Computed values

crystal & space group & functional & remark & formation energy [eV/atom] \\
\hline
SnHfSr2O6 & #87 & WC & - & -3.06 \\
RbLiTa2O6 & R3m & MACE-MPA-0 (machine-learned potential) & - & -2.74 \\
Sr2SbCl & #156 & r²SCAN & doubtful: it includes the strain energy of another functional's geometry & -1.78 \\
Al3Nb2Ti3 & #193 & vdW-DF-C09 & doubtful: it includes the strain energy of another functional's geometry & -0.21 \\